r2SCAN on r2SCAN+rVV10 geometries predicts that the reaction Si-O + H2S → Si-SH + H-O of one molecule with one Si-O bond in borophosphosilicate glass (BPSG) with 3 B and 2 P atoms per 14 Si atoms (Si<sub>28</sub>B<sub>6</sub>P<sub>4</sub>O<sub>75</sub> cell) (for one 1.62 Å Si–O bond chosen for its low-energy transition state, attacked Si coordinated by 4 O, leaving O by 2 Si, Si–O–Si angle 144°) (remark: the same calculation in r2SCAN+rVV10 missed its lab check on reaction energies; the glass is a bond-switching model) has a Δ<sub>r</sub>E relative to the infinitely separated molecule and glass, negative if exoergic of 0.86 eV.
optB88-vdW//rev-vdW-DF2 predicts that bond scission in CH<sub>3</sub>OH* to give CH<sub>3</sub>* and OH* on Rh(211) with a pre-existing CO adlayer of density 9.4 nm⁻² (cell cross-section 1.07 nm^2) (remark: not checked against measurements; the layer rearranges into a higher form than its reference, and a lower one may exist) has a surface reaction energy ΔE, each adsorbate in its own cell of 0.41 eV.
r2SCAN+rVV10//rev-vdW-DF2 predicts that the reaction Co(iPr-dad)* → Co* + iPr-dad* on Co/Si-terminated CoSi2(110) (iPr-dad: 1,4-diisopropyl-1,4-diazabutadiene) (remark: this method puts whole depositions too far uphill) has a surface reaction energy ΔE, each adsorbate in its own cell of -0.36 eV.
RPBE//rev-vdW-DF2 gives the elementary step CHCCHC* → CCHCC* + H* on the Al/Cu-terminated θ-CuAl<sub>2</sub>(101) surface (remark: not checked against measurements) a surface reaction energy ΔE, each adsorbate in its own cell of 0.48 eV.
r2SCAN+rVV10 gives the reaction Al-O + HCl → Al-Cl + H-O of one molecule with one Al-O bond in LaAlO<sub>3</sub> in the amorphous state (mean value for 3 representative bonds) (remark: this method missed its lab check on reaction energies; a learned potential made the glass; the search is unsure in glasses with a metal; many such bonds gave no path; at some sites the attacked bond doesn't fully break; at some sites it includes a lasting rearrangement of the glass) a Δ<sub>r</sub>E relative to the infinitely separated molecule and glass, negative if exoergic of 0.75 eV.
RPBE//rev-vdW-DF2 predicts that the reaction SiCl4* → SiCl3* + Cl* on Si-terminated PtSi(011) (axes b < a < c) precovered with 10.1 Pt per nm² (1.58 nm² cell) (remark: not checked against measurements; the surface itself rearranges; an adsorbed state may be short-lived) has a surface reaction energy ΔE, each adsorbate in its own cell of -1.38 eV.
optB88-vdW//rev-vdW-DF2 predicts that the reaction NH<sub>3</sub>* + F* → NH<sub>2</sub>* + HF* on Mo/Si-terminated tetragonal MoSi<sub>2</sub>(110) (remark: not checked against measurements) has a surface reaction energy ΔE, each adsorbate in its own cell of 1.06 eV.
rev-vdW-DF2 gives the reaction CHCHCHCH* → CHCHCH* + CH* on Al-terminated Ni2Al3(10-11) (remark: not checked against measurements) a surface reaction energy ΔE, each adsorbate in its own cell of -1.38 eV.
r2SCAN+rVV10 gives the reaction O-H* + O-SnMe3* → (O)2SnMe2* + CH4 (later ligand exchange; following O-H* + SnMe4 → O-SnMe3* + CH4; the grafted Sn is bonded to one O of the surface) on amorphous SiO2 with 4.1 OH per nm² (1.45 nm² cell) (remark: not checked against measurements; may be largely strain; one patch of a glass that a learned potential made) a reaction energy ΔE with the products at infinite separation of -0.29 eV, an E<sub>adsorbed</sub> products − E<sub>reactants</sub>, before desorption of -0.53 eV and a desorption energy of the gas-phase product of 0.23 eV.
r2SCAN+rVV10//rev-vdW-DF2 gives CH<sub>3</sub>I* → CH<sub>3</sub>* + I* on the Si-terminated Mo<sub>5</sub>Si<sub>3</sub>(110) surface (remark: not checked against measurements) a surface reaction energy ΔE, each adsorbate in its own cell of -1.69 eV.
RPBE//rev-vdW-DF2 gives the decomposition of surface-bound Al(CH<sub>3</sub>)I to surface-bound Al(CH<sub>3</sub>) and iodine adatom on Cu(111) (remark: this method puts whole depositions too far uphill; a bond is so stretched that an adsorbate may be little more than its pieces) a surface reaction energy ΔE, each adsorbate in its own cell of -0.06 eV.
optB88-vdW//rev-vdW-DF2 gives the reaction NO* → N* + O* on Al-terminated D023-ZrAl<sub>3</sub>(110) (remark: not checked against measurements) a surface reaction energy ΔE, each adsorbate in its own cell of -3.57 eV.
rev-vdW-DF2 gives the reaction Mo(NH)(PF3)* → Mo(PF3)* + NH* on Mo/N-terminated β-Mo2N(001) (remark: this method puts whole depositions too far uphill) a surface reaction energy ΔE, each adsorbate in its own cell of 0.31 eV.
r2SCAN+rVV10 gives the reaction Al-N + H2S → Al-SH + H-N of one molecule with one Al-N bond in amorphous AlN (at one 1.97 Å bond picked as typical, with the attacked Al bonded to 4 N, and the leaving N to 4 Al at angles of 89°, 107° and 112° to the bond) (remark: this method missed its lab check on reaction energies; a learned potential made the glass; other bonds change too; the search is unsure in glasses with a metal; the molecule falls apart with no barrier) a Δ<sub>r</sub>E relative to the infinitely separated molecule and glass, negative if exoergic of 4.44 eV.
r2SCAN on r2SCAN+rVV10 geometries predicts that the reaction Zn-O + HCl → Zn-Cl + H-O of one molecule with one Zn-O bond in InGaZnO<sub>4</sub> in the amorphous state (at one 1.97 Å bond picked for a low product, with the attacked Zn bonded to 4 O, and the leaving O to 2 Zn and 2 In at angles of 84°, 113° and 166° to the bond) (remark: the same calculation in r2SCAN+rVV10 missed its lab check on reaction energies; a learned potential made the glass; other bonds change too; the search is unsure in glasses with a metal; the molecule falls apart with no barrier; the attacked bond doesn't fully break) has a Δ<sub>r</sub>E relative to the infinitely separated molecule and glass, negative if exoergic of -0.73 eV.
RPBE//rev-vdW-DF2 gives the conversion of adsorbed HCOOH to adsorbed HCOO plus adsorbed hydrogen on Ru(0001) covered beforehand by 1.3 DMBD per nm² (1.59 nm² cell, dmbd: 2,3-dimethylbutadiene) (remark: not checked against measurements) a surface reaction energy ΔE, each adsorbate in its own cell of -0.87 eV.